* hexagonal GaN, iron interstitial, q = +1, S = 3/2, without phonon–carrier scattering, n_def = 1×10²⁰ cm⁻³: HSE06 (partly with r²SCAN force constants) + T-matrix and Boltzmann transport (remark: the same calculation in r2SCAN missed its lab check on dopants that give free carriers; the defect's scattering is probably a little low; leaves out scattering by the defect's spin or reorientation) average phonon-defect scattering rate at 1 THz 0.11 ns⁻¹, average phonon-defect scattering rate at 1.5 THz 0.63 ns⁻¹, average phonon-defect scattering rate at 2 THz 2.5 ns⁻¹, average phonon-defect scattering rate at 3 THz 27 ns⁻¹, average phonon-defect scattering rate at 4 THz 150 ns⁻¹, average phonon-defect scattering rate at 6 THz 91 ns⁻¹
* monolayer NbOClBr (NbOI2 type, ordered Cl/Br bridges, metals paired across the chlorine bridges), in a form with the metals paired across the other halogen, from a polar start, on its own relaxed lattice: DFT (LDA) (remark: not checked against measurements) E_rel (reference: polar structure) 38.36 meV per 8-atom cell
* luzonite Ga3AlAs4 (P-43m), nitrogen interstitial, alloy with ordered site occupancies: r²SCAN with HSE06 band edges (remark: a lower state may be missing; a charge may not be stable) (+/0) level relative to the valence band maximum 0.07 eV, (+/0) level's depth below the conduction band minimum 1.60 eV
* diamond cubic Si, complex of an iron interstitial and a substitutional indium dopant, lowest formation energy configuration for each q: DFT (r2SCAN) (remark: one charge would lose its carrier to a band) (+/0) level relative to the valence band maximum -0.07 eV, linear pressure coefficient of ε(+1/0) − E_VBM -9 meV/GPa, rate of change with pressure of E_C − E_T for the (+1/0) level -8 meV/GPa
* β-Ga2O3 (C2/m), palladium substitutional on gallium, charge -1, spin 1, on the Ga site with 6 O at a mean 2.00 Å, about Cs symmetry, nucleus: Ga with 4 O at 1.84 Å, 3.29 Å from the atom with the most spin: DD-PBE0 on HSE06 geometries (remark: the isotropic part lacks core polarization) A_iso(⁶⁹Ga) -4.26 MHz, ⁶⁹Ga anisotropic hyperfine parameter b (A∥ = a + 2b) -0.30 MHz
* Nb2N (P-31m), O bound to the N vacancy, lowest-energy N site, O coordinated to 6 Nb: DFT (r2SCAN) d_min(O-Nb) 2.20 Å, O–vacancy distance (vacancy on the nearest ideal N site) 0.00 Å
* single hydrogen adatom on a bare TiC(100) surface: r²SCAN+rVV10 nearest C neighbor distance in the transition-state geometry of the most favorable hop 1.63 Å, height above the topmost atom of the clean surface at the saddle point of the lowest-barrier hop 0.71 Å, Bader partial charge at the lowest-barrier hop's transition state -0.08 e, magnitude of the adatom's Hirshfeld magnetic moment (spin only) at the easiest hop's transition state 0.00 Bohr magnetons
* monoclinic HfO2, silicon interstitial, chemical potentials referenced to the elemental phases: hybrid DFT (HSE06) (remark: a lower state may be missing; not checked against measurements) ΔE_f(q = -2) with the Fermi energy at the VBM 16.02 eV